First-principles data

crystal  space group  case  theory  remark  E_surf [J m⁻²]
tetragonal InAl2As2Sb (100) surface  I-4m2  film thickness 6.3 Å  HSE03  doubtful: it includes the strain energy of another functional's geometry  0.67